DFT results

GeClBr (C2/m), under an applied pressure of 4 GPa by GAM => harmonic average of the effective mass of holes over crystal directions 0.981 m₀
C8H21NO4Te (P-1) by rVV10 (remark: doubtful) => harmonic average of the effective mass of holes over crystal directions 3.874 m₀
C7H8Se (P2_1) by r2SCAN+D3(BJ) => harmonic average of the effective mass of holes over crystal directions 3.189 m₀
NaBeSb (P4/nmm) by MS2 => harmonic average of the effective mass of holes over crystal directions 0.246 m₀
LuSiO (R-3m) by r²SCAN => harmonic average of the effective mass of holes over crystal directions 0.614 m₀
2H-YCuO2 (P6_3/mmc) by MN15-L (remark: doubtful) => harmonic average of the effective mass of holes over crystal directions 3.994 m₀
YbNbO4 (I41/amd) by GGA-PBEsol (remark: 4f levels left out) => harmonic average of the effective mass of holes over crystal directions 1.389 m₀, Hill-averaged shear modulus GH 39.26 GPa, VRH Young's modulus 108.2 GPa, single-crystal elastic constant C11 252.8 GPa, single-crystal elastic constant C12 86.94 GPa
Cu2InAlO4 (P2/m) by GGA-PBEsol => harmonic average of the effective mass of holes over crystal directions 1.147 m₀, Hill-averaged shear modulus GH 54.74 GPa, VRH Young's modulus 147.0 GPa, Hill-averaged Poisson ratio 0.342, speed of sound (longitudinal, polycrystalline) 6.231 km s⁻¹
C8H4N2S2 (P2_1/c) by r2SCAN+D4 => harmonic average of the effective mass of holes over crystal directions 2.624 m₀
perfluoronaphthalene (C10F8) by r2SCAN+D3(BJ) => harmonic average of the effective mass of holes over crystal directions 8.572 m₀
K2NiF4-type calcium orthogermanate by WC => harmonic average of the effective mass of holes over crystal directions 1.246 m₀
Al2GeS (I-42d) by optB88-vdW => harmonic average of the effective mass of holes over crystal directions 0.564 m₀
BeCdHg4Zn2Te8 (Cm) by r²SCAN => harmonic average of the effective mass of holes over crystal directions 0.119 m₀
SrMoS4 (I4_1/amd), +1.5% equibiaxial strain in (001) by GLLB-SC => harmonic average of the effective mass of holes over crystal directions 2.304 m₀
Mg4Sn3GeAs8 (P1), under uniaxial strain of -1% in the [001] direction by mBEEF => harmonic average of the effective mass of holes over crystal directions 0.270 m₀
Mg2MoO5 (Cmcm), under an applied pressure of 5 GPa by TASK => harmonic average of the effective mass of holes over crystal directions 1.691 m₀